Formula	Space group	Case	Theory	Remark	Result
(100)-oriented Na5Cl3Br2 surface	C2/m	thickness t = 4.5 Å	PBEsol	-	mean NN distance 2.700 Å; film thickness t from the outermost nuclear positions 4.423 Å; smallest interatomic separation 2.630 Å
(110)-oriented γ-titanium aluminide surface	P4/mmm	thickness t = 7.9 Å	PBEsol	-	mean NN distance 2.755 Å; film thickness t from the outermost nuclear positions 5.895 Å; smallest interatomic separation 2.753 Å
NiGaS2BrCl	-	2D form	r2SCAN	-	mean NN distance 2.333 Å; separation of the outermost nuclei along the surface normal 5.399 Å; a 5.977 Å; lattice constant b 5.977 Å; mean interatomic distance between bromine and its 2 nearest neighbouring atoms 2.476 Å; mean interatomic distance between chlorine and its 2 nearest neighbouring atoms 2.336 Å
(001)-oriented zirconium titanate surface	P2_1	thickness t = 5.1 Å	PBE	-	mean NN distance 1.942 Å; film thickness t from the outermost nuclear positions 4.418 Å; smallest interatomic separation 1.904 Å
(10-10)-oriented InGa2Al3Sb6 surface	P31m	thickness t = 6.7 Å	PBE	-	mean NN distance 2.688 Å; film thickness t from the outermost nuclear positions 5.173 Å; smallest interatomic separation 2.646 Å
Ti6GaAl5	C2/m	(001) surface, 11.8 Å film	PBEsol	-	mean NN distance 2.764 Å; film thickness t from the outermost nuclear positions 9.850 Å; smallest interatomic separation 2.751 Å
NbVC	P3m1	(11-20) surface, 7.6 Å film	PBE	-	mean NN distance 2.031 Å; film thickness t from the outermost nuclear positions 6.030 Å; smallest interatomic separation 1.956 Å
(100)-oriented Hf4N3 surface	I4/mmm	thickness t = 11.2 Å	r2SCAN	-	mean NN distance 2.211 Å; film thickness t from the outermost nuclear positions 9.289 Å; smallest interatomic separation 2.165 Å
(100)-oriented SrIn2Al2 surface	Imm2	thickness t = 9.4 Å	PBE	-	mean NN distance 2.912 Å; film thickness t from the outermost nuclear positions 7.654 Å; smallest interatomic separation 2.715 Å
BN	P-6m2	sheet, 3 layers	r2SCAN+rVV10	-	mean NN distance 1.444 Å; separation of the outermost nuclei along the surface normal 6.548 Å; average layer-to-layer distance 3.273 Å
W3GeSi5	Cm	(010) surface, 9.1 Å film	PBEsol	-	mean NN distance 2.528 Å; film thickness t from the outermost nuclear positions 7.380 Å; smallest interatomic separation 2.480 Å
(11-20)-oriented delafossite PtCoO2 surface	-	thickness t = 7.0 Å	PBEsol	-	mean NN distance 1.885 Å; film thickness t from the outermost nuclear positions 5.582 Å; smallest interatomic separation 1.838 Å
(010)-oriented PtPdSi2 surface	P2_1/m	thickness t = 3.6 Å	PBE	-	mean NN distance 2.431 Å; film thickness t from the outermost nuclear positions 2.588 Å; smallest interatomic separation 2.421 Å
(11-20)-oriented GeSiCSn surface	R3m	thickness t = 7.5 Å	PBEsol	-	mean NN distance 2.052 Å; film thickness t from the outermost nuclear positions 6.771 Å; smallest interatomic separation 1.793 Å
LiAgSe	P21	(100) surface, 12.3 Å film	PBEsol	-	mean NN distance 2.537 Å; film thickness t from the outermost nuclear positions 11.85 Å; smallest interatomic separation 2.459 Å
(110)-oriented tin disulfide surface	I-42d	thickness t = 10.8 Å	PBE	-	mean NN distance 2.377 Å; film thickness t from the outermost nuclear positions 10.57 Å; smallest interatomic separation 2.230 Å
Ge2SiP3	Cm	2D form, 1L	PBE+D3(BJ)	-	mean NN distance 2.316 Å; separation of the outermost nuclei along the surface normal 4.915 Å; a 3.585 Å; lattice constant b 20.87 Å
(100)-oriented TiPdSi2 surface	Pmn2_1	thickness t = 3.9 Å	PBEsol	-	mean NN distance 2.455 Å; film thickness t from the outermost nuclear positions 2.267 Å; smallest interatomic separation 2.421 Å
(110)-oriented Fe2PtPd surface	Pmmm	thickness t = 4.3 Å	PBEsol	-	mean NN distance 2.505 Å; film thickness t from the outermost nuclear positions 2.282 Å; smallest interatomic separation 2.460 Å
LaNbN2Cl2	R3m	2D form, 1L	PBE+D3(BJ)	-	mean NN distance 2.322 Å; separation of the outermost nuclei along the surface normal 6.362 Å; a 3.766 Å
(110)-oriented CsCl-type TiFe surface	-	thickness t = 4.1 Å	r2SCAN	-	mean NN distance 2.384 Å; film thickness t from the outermost nuclear positions 2.090 Å; smallest interatomic separation 2.384 Å
Sc2Ge2S5	P-3m1	2D form, 2L	rev-vdW-DF2	-	mean NN distance 2.598 Å; separation of the outermost nuclei along the surface normal 27.31 Å; average layer-to-layer distance 15.16 Å
(100)-oriented Ag3Cd surface	Pnnm	thickness t = 7.5 Å	PBEsol	-	mean NN distance 2.845 Å; film thickness t from the outermost nuclear positions 6.143 Å; smallest interatomic separation 2.825 Å
(10-10)-oriented PbCa2F6 surface	P-3m1	thickness t = 6.8 Å	PBEsol	-	mean NN distance 2.232 Å; film thickness t from the outermost nuclear positions 5.838 Å; smallest interatomic separation 2.090 Å
(001)-oriented chromium surface	Im-3m	thickness t = 7.0 Å	PBEsol	doubtful	mean NN distance 2.401 Å; film thickness t from the outermost nuclear positions 5.520 Å; smallest interatomic separation 2.387 Å
(0001)-oriented beta-silicon nitride surface	P6_3/m	thickness t = 5.8 Å	LDA	-	mean NN distance 1.656 Å; film thickness t from the outermost nuclear positions 4.808 Å; smallest interatomic separation 1.606 Å
(001)-oriented MoCr2Si6 surface	C222	thickness t = 12.9 Å	PBE	doubtful	mean NN distance 2.448 Å; film thickness t from the outermost nuclear positions 10.93 Å; smallest interatomic separation 2.369 Å
(100)-oriented Hf2Zr3N5 surface	C2/m	thickness t = 13.9 Å	PBEsol	-	mean NN distance 2.167 Å; film thickness t from the outermost nuclear positions 12.53 Å; smallest interatomic separation 2.023 Å
PtNiZn2	Pmmm	(110) surface, 6.4 Å film	PBEsol	-	mean NN distance 2.504 Å; film thickness t from the outermost nuclear positions 4.442 Å; smallest interatomic separation 2.414 Å
SnCu	-	(10-10) surface slab, ca. 7 Å thick, outermost tin exchanged for gold	PBEsol	-	mean NN distance 2.517 Å; first-neighbor distance from a substitutional site to the film's host atoms 2.526 Å
wurtzite CdS	P63mc	(11-20) surface, 8.4 Å film	PBE	-	mean NN distance 2.505 Å; film thickness t from the outermost nuclear positions 6.615 Å; smallest interatomic separation 2.477 Å
(100)-oriented IrNiGeSi surface	Pmn2_1	thickness t = 7.1 Å	PBE	-	mean NN distance 2.338 Å; film thickness t from the outermost nuclear positions 5.628 Å; smallest interatomic separation 2.257 Å